First-principles data

| Compound | Case | Theory | Remark | O 1s XPS binding energy shift (initial-state approximation) referenced to the mean of all O sites in the defect-free film [eV] | Defect-induced initial-state shift in the O 1s binding energy of the same atom [eV] |
|---|---|---|---|---|---|
| low-density a-InGaZnO4 model with ρ = 5.53 g·cm⁻³ | O atom (neighbours Ga at 1.88 Å (which has 4 O), In at 2.12 Å (5 O), In at 2.18 Å (5 O); 2.89 Å from the defect) at an O vacancy (charge +2; the missing O was bonded to 3 In; nearest metals In at 2.3 Å, In at 2.4 Å, In at 3.0 Å, Ga at 3.5 Å and In at 3.6 Å) | DFT-r2SCAN | not checked against measurements; a learned potential made the glass; includes a lasting rearrangement of the glass; without the cell's charged background, about 0.2 eV higher per unit of positive charge; with the core hole its sign may differ | 0.05 | 0.83 |